Calculated properties

monoclinic ordered Hf0.5Ti0.5O2 (0 0 1) surface [C2/m], 6.5 Å slab
functional: DFT-PBEsol
EA: 3.44 eV

orthorhombic Al1 As3 Ga1 In1 (1 0 0) surface [Imm2], 10.3 Å slab
functional: PBEsol+D3
EA: 4.36 eV

rock-salt PbSe [Fm-3m], (001) surface, 12.3 Å film
functional: DFT-HSE06
EA: 3.33 eV
experiment: PbSe (Fm-3m): electron affinity 4.2 eV

monoclinic As2 O3 [P21/c], 2D form, layer number N = 1
functional: r2SCAN+rVV10
EA: 2.17 eV

rhombohedral Al1 Ga2 In2 P5 (11-20) surface [R3m], 4.0 Å slab
functional: DFT-PBEsol
EA: 3.77 eV

monoclinic ordered Ge0.5Si0.5O2 (0 0 1) surface [P21/c], 9.4 Å slab
functional: HSE06@PBE
EA: 4.05 eV

trigonal Cd1 Hg2 Se3 (11-20) surface [P3m1], 8.7 Å slab
functional: DFT-HSE06
EA: 4.38 eV

orthorhombic ordered AlSe0.5S0.5 (1 0 0) surface [Pmn21], 7.5 Å slab
functional: PBE0@PBE
EA: 3.77 eV

rhombohedral Cd1 Hg1 S1 Te1 (11-20) surface [R3m], 8.7 Å slab
functional: DFT-PBEsol
EA: 4.46 eV

Ga3Al2P5 [R3m], (11-20) surface, 5.8 Å film
functional: optB88-vdW
EA: 5.03 eV

GeSb2Se2Te2 [R3m], sheet, 1 layer
functional: rev-vdW-DF2
remark: doubtful
EA: 5.61 eV

orthorhombic Al1 N3 Sc2 (0 0 1) surface [Cmcm], 8.7 Å slab
functional: LAK
EA: 2.46 eV

Janus SnSSe [P3m1], sheet, 4 layers
functional: DFT (LDA)
remark: doubtful
EA: 5.39 eV

zinc-blende InSb [F-43m], (110) surface, 7.0 Å film
functional: DFT-PBE
EA: 4.26 eV
experiment: electron affinity 4.59 eV (single crystal, (110) face, photoelectric threshold minus gap)

Ca1 O1, (001)-oriented film, t ≈ 14 Å, outermost Ca atoms replaced with Sr
functional: RPBE
EA: 1.07 eV

B4N2AsP [R3m], (11-20) surface, 7.4 Å film
functional: BLYP
EA: 4.23 eV

trigonal ordered HgS0.5Se0.5 (11-20) surface [P3m1], 8.5 Å slab
functional: DFT-PBE
EA: 4.59 eV

trigonal Te [P3121], (0001) surface, 11.9 Å film
functional: PBEsol+D3
EA: 5.04 eV
experiment: Te (P3121): electron affinity 4.44 eV (298 K)

rock-salt MgO (1 1 0) surface, 6.0 Å slab
functional: DFT-PBEsol
EA: 2.76 eV
experiment: MgO (Fm-3m): electron affinity 0.85 eV

HgSO4 [Pmn21], (100) surface, 16.4 Å film
functional: DFT-r2SCAN
EA: 5.94 eV

rhombohedral Cr1 Ge1 Te3 [R-3], 2D form, layer number N = 1
functional: PBE+D3(BJ)
EA: 4.59 eV

Na2 Te1, (110)-oriented film, t ≈ 8 Å, outermost Na atoms replaced with Ag
functional: DFT-r2SCAN
EA: 4.88 eV

trigonal ordered Mg0.5Cd0.5Te (11-20) surface [P3m1], 4.6 Å slab
functional: HSE06@PBE
EA: 3.04 eV

trigonal S1 Se1 W1 [P-3m1], 2D form, number of layers: 3
functional: RPBE
remark: doubtful
EA: 3.43 eV

trigonal Ge2 Sc2 Se5 [P-3m1], 2D form, layer number N = 1
functional: DFT (LDA)
EA: 5.07 eV

ordered Sn0.5Ge0.5O2, (010)-oriented film, around 7 Å in thickness, indices relative to the ordered structure's axes
functional: DFT-PBE
EA: 6.32 eV

alpha-CdSO4 (1 0 0) surface, 13.2 Å slab
functional: PW91
EA: 4.91 eV

Ga3AlSb4 [P3m1], (11-20) surface, 4.3 Å film
functional: DFT-PBEsol
EA: 3.87 eV

monoclinic GaAlO3 (1 0 0) surface, 17.5 Å slab
functional: DFT-PBE
EA: 3.56 eV

chalcopyrite CdGeAs2 [I-42d], (110) surface, 4.2 Å film
functional: DFT-PBEsol
EA: 4.39 eV

rhombohedral ordered InTe0.5Se0.5 [R3m], 2D form, number of layers: 2
functional: PBE+D4
remark: doubtful
EA: 4.25 eV

2H-GaSb (10-10) surface, 3.7 Å slab
functional: LAK
EA: 3.57 eV
experiment: GaSb (F-43m): electron affinity 4.06 eV (approximate value)